Computed values

## Cd1 F6 Si1 in R-3
AM05 results
shear modulus (Hill average): 22.73 GPa
Young's modulus (Hill average): 52.01 GPa
elastic constant C11: 49.57 GPa
elastic constant C12: -5.61 GPa
elastic constant C13: 18.96 GPa

## Hf1 K2 Se3 Sn1 Te1 in Pm
SevenNet-l3i5 (machine-learned potential) results
shear modulus (Hill average): 13.86 GPa
Young's modulus (Hill average): 35.69 GPa
highest zone-centre vibration of the computed cell: 166.5 cm⁻¹
energy of mixing from K2SnHfSe4 and K2SnHfTe4 in the P2/m structure: -0.468 meV/atom
Poisson's ratio (Hill average): 0.287
longitudinal speed of sound in a polycrystal: 3.051 km/s

## BaCaBiF in P4/nmm
LDA results
shear modulus (Hill average): 19.90 GPa
Young's modulus (Hill average): 51.14 GPa
elastic constant C11: 69.44 GPa
elastic constant C12: 24.51 GPa
elastic constant C13: 29.70 GPa

## Al1 As1 Ga2 In1 Sb3 in Amm2
PBEsol results
shear modulus (Hill average): 27.81 GPa
Young's modulus (Hill average): 70.88 GPa
highest zone-centre vibration of the computed cell: 327.1 cm⁻¹
energy of mixing from InGa2AlSb4 and InGa2AlAs4 in the Amm2 structure: 10.67 meV/atom
Poisson's ratio (Hill average): 0.274
Vickers hardness (empirical estimate): 4.200 GPa

## Ba-Mg-Ag compound BaMgAg in P-6m2
PET-OMAD-S (machine-learned potential) results
shear modulus (Hill average): 9.61 GPa
Young's modulus (Hill average): 25.64 GPa
elastic constant C11: 42.46 GPa
elastic constant C12: 27.36 GPa
elastic constant C13: 17.10 GPa
elastic constant C33: 31.62 GPa

## MoPtNi2 in Pmm2
MACE-MPA-0 (machine-learned potential) results
shear modulus (Hill average): 79.63 GPa
Young's modulus (Hill average): 214.6 GPa
Poisson's ratio (Hill average): 0.348
longitudinal speed of sound in a polycrystal: 5.158 km/s
transverse speed of sound in a polycrystal: 2.492 km/s
elastic Debye temperature: 352.7 K

## Tl6AsPO8 in P3
MACE-MPA-0 (machine-learned potential) results
shear modulus (Hill average): 5.30 GPa
Young's modulus (Hill average): 13.05 GPa
highest zone-centre vibration of the computed cell: 922.3 cm⁻¹
energy of mixing from Tl3PO4 and Tl3AsO4 in the P63 structure: 0.585 meV/atom
Poisson's ratio (Hill average): 0.231
longitudinal speed of sound in a polycrystal: 1.531 km/s

## copper indium gallium sulfide (Cu2InGaS4) in I-42m
PBEsol results
shear modulus (Hill average): 31.50 GPa
Young's modulus (Hill average): 83.82 GPa
elastic constant C11: 108.4 GPa
elastic constant C12: 72.19 GPa
elastic constant C13: 68.47 GPa
elastic constant C33: 106.2 GPa

## Ge1 In1 O3 in P-31m
PBE0-1/3 results
shear modulus (Hill average): 52.10 GPa
Young's modulus (Hill average): 137.2 GPa
elastic constant C11: 240.2 GPa
elastic constant C12: 96.97 GPa
elastic constant C13: 77.13 GPa
elastic constant C33: 165.7 GPa

## sodium molybdenum chloride (NaMoCl6) in R-3
PET-OMat-S (machine-learned potential) results
shear modulus (Hill average): 5.07 GPa
Young's modulus (Hill average): 12.55 GPa
elastic constant C11: 13.66 GPa
elastic constant C12: 3.13 GPa
elastic constant C13: 5.39 GPa
elastic constant C33: 17.75 GPa

## Al3 As2 B1 P2 in Pmm2
PET-OMAD-S (machine-learned potential) results
shear modulus (Hill average): 46.50 GPa
Young's modulus (Hill average): 118.3 GPa
Poisson's ratio (Hill average): 0.272
Vickers hardness (empirical estimate): 7.021 GPa
longitudinal speed of sound in a polycrystal: 6.721 km/s
transverse speed of sound in a polycrystal: 3.761 km/s

## Br2 Ca1 Cd1 O2 Pb1 in Cm
SevenNet-l3i5 (machine-learned potential) results
shear modulus (Hill average): 11.03 GPa
Young's modulus (Hill average): 29.13 GPa
Poisson's ratio (Hill average): 0.321
longitudinal speed of sound in a polycrystal: 2.718 km/s
transverse speed of sound in a polycrystal: 1.395 km/s
elastic Debye temperature: 163.4 K